{"compound": "(101)-oriented α-cristobalite SiO₂ with 4.9 × 10¹⁴ surface NH₂ groups/cm²", "system": "Cl atom (in Cl3Hf; bonded to Hf; one of 3 alike) of the adsorbed product of the step N-H* + HfCl4 → N-HfCl3* + HCl, θ = 0.61 nm⁻²", "method": "PBEsol ΔSCF on r²SCAN+rVV10 geometries", "remark": "not checked against measurements; one of several forms of this termination; the surface is metastable, as it has a lower form; the product may have lower forms", "Cl 2p3/2 BE shift (reference: Cl attached to Hf in HfCl₄ vapor) [eV]": -3.64}
{"compound": "hydroxylated (0001) surface of α-Al₂O₃ with a bridging OH density of 15.3 nm⁻²", "system": "Cl atom (bonded to Mo; one of 3 alike) of intact adsorbed MoOCl4, θ = 0.73 nm⁻²", "method": "PBEsol ΔSCF on r²SCAN+rVV10 geometries", "remark": "not checked against measurements; a bond of the surface opens; less sure, as electrons probably drifted into a level that the hole pulls down; a charge-transfer final state, so the main line may lie higher", "Cl 2p3/2 BE shift (reference: Cl attached to Mo in MoOCl₄ vapor) [eV]": -3.16}
{"compound": "0.25 ML O(hcp)/Ru(0001)-(2×2)", "system": "Cl atom (bonded to Si, and to Ru of the surface) of intact adsorbed Si(nPr)Cl3, θ = 0.99 nm⁻²", "method": "PBEsol ΔSCF on r²SCAN+rVV10 geometries", "remark": "not checked against measurements; at best metastable, as a reacted form is lower", "core-level Cl 2p3/2 binding-energy shift (relative to Cl bonded to Si in gaseous Si(nPr)Cl3, after adding the adsorbate-free surface's work function) [eV]": -0.93}
{"compound": "bare monoclinic HfO2(001)", "system": "Cl atom (in Cl3Ti; bonded to Ti, and to Hf of the surface) of reacted TiCl4 (split into Cl3Ti (on Hf and O) and Cl (on Hf)), coverage 0.95 per nm²", "method": "HSE06 ΔSCF on r²SCAN+rVV10 geometries", "remark": "not checked against measurements; the surface is metastable, as it has a lower form; other products may be lower", "Cl 2p3/2 BE shift (reference: Cl attached to Ti in TiCl₄ vapor) [eV]": -1.44}
{"compound": "adsorbate-free Si(100) with buckled Si-Si dimers in a p(2×2) arrangement", "system": "Cl atom (in Cl3Si; bonded to Si; one of 3 alike) of reacted SiCl4 (split into Cl3Si (on Si) and Cl (on Si)), θ = 0.85 nm⁻²", "method": "HSE06 ΔSCF on r²SCAN+rVV10 geometries", "remark": "not checked against measurements; other products may be lower", "Cl 2p3/2 BE shift (reference: Cl attached to Si in SiCl₄ vapor) [eV]": -1.92}
{"compound": "clean NiSi(010) (Pnma setting, b the shortest axis)", "system": "Cl atom (bonded to Si of the surface) of reacted SiHCl3 (split into Cl2HSi (on Ni and Si) and Cl (on Si)), θ = 0.89 nm⁻²", "method": "r²SCAN ΔSCF on r²SCAN+rVV10 geometries", "remark": "not checked against measurements; the thin slab distorts; the surface is metastable, as it has a lower form; other products may be lower", "Cl 2p3/2 XPS chemical shift referenced to Cl bonded to Si in the free SiHCl₃ molecule after addition of the adsorbate-free surface's work function [eV]": -3.16, "Cl 2p3/2 binding-energy shift excluding final-state relaxation, relative to Cl bound to Si in gaseous SiHCl₃ and aligned to the vacuum level by adding the adsorbate-free work function [eV]": -0.40, "final-state contribution to the Cl 2p3/2 core-level shift relative to Cl bonded to Si in gas-phase SiHCl₃, with the work function of the adsorbate-free surface added [eV]": -2.76}
{"compound": "bare Mo(110) surface", "system": "Cl atom (bonded to Si; one of 2 alike) of intact adsorbed Si2Cl6, θ = 0.89 nm⁻²", "method": "PBEsol ΔSCF on r²SCAN+rVV10 geometries", "remark": "not checked against measurements; at best metastable, as a reacted form is lower; a charge-transfer final state, so the main line may lie higher", "Cl 2p3/2 XPS chemical shift referenced to Cl bonded to Si in the free Si₂Cl₆ molecule after addition of the adsorbate-free surface's work function [eV]": -1.28}
{"compound": "β-Si₃N₄(0001) surface with 6.0 NH₂ and 6.0 NH groups per nm²", "system": "Cl atom (bonded to Si; accepting an H bond from N; one of 2 alike) of intact adsorbed SiCl4, θ = 0.67 nm⁻²", "method": "r²SCAN ΔSCF on r²SCAN+rVV10 geometries", "remark": "not checked against measurements", "Cl 2p3/2 BE shift (reference: Cl attached to Si in SiCl₄ vapor) [eV]": -4.05, "initial-state part of BE(Cl 2p3/2) − BE(2p3/2 of Si-bonded Cl in SiCl₄ gas) [eV]": -2.76, "core-hole screening part of the Cl 2p3/2 CLS relative to Cl bonded to Si in an isolated SiCl₄ molecule [eV]": -1.29}
{"compound": "bare RuAl(110)", "system": "Cl atom (in Cl4W; bonded to W, and to 2 Ru of the surface) of reacted WCl6 (split into Cl4W (on Al and Ru) and 2 × Cl (on Al and Ru)), coverage 1.00 per nm²", "method": "r²SCAN ΔSCF on r²SCAN+rVV10 geometries", "remark": "not checked against measurements; other products may be lower", "Cl 2p3/2 XPS chemical shift referenced to Cl bonded to W in the free WCl₆ molecule after addition of the adsorbate-free surface's work function [eV]": -2.37, "Cl 2p3/2 binding-energy shift excluding final-state relaxation, relative to Cl bound to W in gaseous WCl₆ and aligned to the vacuum level by adding the adsorbate-free work function [eV]": -0.13, "final-state contribution to the Cl 2p3/2 core-level shift relative to Cl bonded to W in gas-phase WCl₆, with the work function of the adsorbate-free surface added [eV]": -2.24}
{"compound": "p(2×2)-O/Ir(111) (0.25 ML, fcc hollow)", "system": "Cl atom (in Cl5W; bonded to W, and to Ir of the surface; one of 2 alike) of reacted WCl6 (split into Cl5W (on Ir and O) and Cl (on Ir)), θ = 0.98 nm⁻²", "method": "RPBE ΔSCF on r²SCAN+rVV10 geometries", "remark": "not checked against measurements; other products may be lower", "Cl 2p3/2 XPS chemical shift referenced to Cl bonded to W in the free WCl₆ molecule after addition of the adsorbate-free surface's work function [eV]": -1.85}